PbHgCu$_{2}$Te$_{4}$ (I$\bar{4}$2m, no. 121) | PET-OMAD-S (machine-learned potential) (remark: without LO-TO splitting) | ω$_{max}$(Γ): 181 1/cm
Li$_{5}$PS (P4/mmm, no. 123) | DFT-PBEsol (remark: without LO-TO splitting) | ω$_{max}$(Γ): 487 1/cm
BaMgSe2 (Cmcm), on the lattice of BaMgS2 | DFT-HSE06 | calculated VBM–CBM gap: 2.5 eV
Hf$_{2}$BiNaO$_{6}$ (Imm2, no. 44) | DFT-r2SCAN | direction-averaged hole mass m$_{h}$ (harmonic mean): 1.700 m₀
Ti3CN2 (Immm) | BEEF-vdW | average DOS within approximately ±0.2 eV of the Fermi level: 0.379 states/eV per atom
Ge$_{2}$BiSbSe$_{5}$ (Cm, no. 8) | DFT-r2SCAN | softest optical mode frequency at q = 0 (negative if unstable): -71.65 1/cm
AgCNS (C2/c), at 8 GPa | MN15 | calculated minimum direct energy gap: 5.107 eV
L12 Ir$_{3}$V, uniaxial [001] strain of -1.5% | DFT-HSE06 (remark: without LO-TO splitting) | ω$_{max}$(Γ): 203 1/cm